1. diamond cubic Si, Oᵢ-Au_Si pair, charge -1, Cs symmetry: DFT-r2SCAN average O–Si bond length (2 bonds of the defect O, 64-site supercell, single k-point) 1.621 Å, total spin magnetic moment 0 Bohr magnetons